Computed values

Formula  Method  Remark  Reaction energy (each species adsorbed separately) [eV]
the reaction cyclo[CH(CH2CH3)CH2CH2CH2CH2CH2]* → cyclo[C(CH2CH3)CH2CH2CH2CH2CH2]* + H* on Ru(10-11)  RPBE//rev-vdW-DF2  not checked against measurements  0.47
CHCHCH(ads) → C$_2$H$_2$(ads) + CH(ads) on Mo(110)  optB88-vdW//rev-vdW-DF2  not checked against measurements  -1.18